Q: What does r2SCAN+rVV10 give for SnGe3Pb3C3 in R3m?
A: The density ρ is 8.363 g/cm3, the mean nearest-neighbour distance is 2.316 Å, the cell length a is 3.120 Å, the c is 70.26 Å, the mean nearest-neighbour distance of C is 1.995 Å and the mean nearest-neighbour distance of Pb is 2.327 Å.

Task: estimate the HISS result for the (110) surface of NaMnSi2O6 in C2/c (12.6 Å film).
Answer: ionization potential (IP) 7.85 eV

Q: What does HSE06 give for the (100) surface of LaMn2SiN in Cmcm (7.6 Å film) (remark: not the ground state)?
A: The DOS near EF (about ±0.2 eV) is 0.268 states/eV per atom, the spin polarization near EF is 13.81 % and the highest spin moment of any atom is 3.142 μB.

Task: estimate the HSE06 result for IrCoNiAl3 in Amm2.
Answer: calculated bandgap 0.00 eV

Q: What does GGA-PBEsol give for a Fe-for-Pd substitution (Fe_Pd) in BaLa2PdO5 in P4/mbm (sublattice concentration 1/4)?
A: The net μ_spin per cell is 4 μB and the highest spin moment of any atom is 3.267 μB.

Task: estimate the HISS result for a (0 0 1) slab of ordered Mg0.5Hg0.5O in C2/c (10.7 Å thick).
Answer: calculated min. direct gap 4.756 eV

Q: What does GGA-PBEsol give for a Re-for-Pt substitution (Re_Pt) in PtCoO2 delafossite (sublattice concentration 1/7)?
A: The DOS near EF (about ±0.4 eV) is 0.371 states/eV per atom, the spin polarization near EF is -5.92 %, the net μ_spin per cell is 1.979 μB and the highest spin moment of any atom is 0.743 μB.

Task: estimate the r²SCAN result for a neutral Ga antisite on the Sb site (Ga_Sb) in Ca4GaSb in P4/mmm (24-site supercell).
Answer: DOS near EF (about ±0.4 eV) 0.612 states/eV per atom

Q: What does PBEsol+DMFT give for ordered Hf0.75Ti0.25N in P4/mmm?
A: The largest long-lived d-shell local moment in the paramagnetic state is 0.164 μB and the max. d-shell μ_inst is 1.452 μB.

Task: estimate the HSE06 result for the (100) surface of TaRh2Zn in I4/mmm (4.1 Å film) (remark: doubtful: it includes the strain energy of another functional's geometry).
Answer: surface energy 2.32 J/m²

Task: estimate the GGA-PBEsol result for a (10-10) slab of Ru2Ir2CuAl3 in R-3m (6.1 Å thick).
Answer: mean nearest-neighbour distance 2.483 Å, separation of the film's two opposite outermost atomic planes 5.030 Å and shortest interatomic contact 2.352 Å

Task: estimate the r2SCAN+SOC result for a (1 0 0) slab of ordered Hf0.5Zr0.5Zn2 in Immm (8.5 Å thick).
Answer: WF 4.50 eV

Task: estimate the r²SCAN result for a neutral vanadium antisite on the Mo site in V2Mo in Fd-3m (24-site supercell).
Answer: avg. 1NN radial relaxation around the defect (+ outward, − inward) -0.012 Å and greatest distance moved by any host atom 0.017 Å

Q: What does N12-SX give for a (1 1 0) slab of NiTaO4 in I41md (9.3 Å thick)?
A: The ionization potential (IP) is 8.75 eV.

Measurements on HfSe2 (P-3m1) find a band gap of 1.13 eV (n-type).
Q: What does r²SCAN give for hafnium(IV) selenide in Pca21?
A: The calculated bandgap is 1.13 eV.

Task: estimate the vdW-DF-cx result for a (010) film of BaSr2FeO5 (thickness ≈ 12 Å, indices referred to the ordered cell, Se substituted for the outermost O) (remark: doubtful).
Answer: DOS near EF (about ±0.2 eV) 0.344 states/eV per atom and spin polarization near EF -56.04 %